formula  case  theory  remark  shortest Al-N bond distance [Å]  longest Al–N bond length [Å]  bond length between surface Al and adsorbate I [Å]
bare AlN(10-10)  surface Al atom (bonded to 3 N, and to I of the adsorbate; level with the adsorbate-free surface's top heavy atom) beside intact adsorbed SiH2I2, coverage 1.08 per nm²  r²SCAN+rVV10  at best metastable, as a reacted form is lower  1.80  1.89  2.66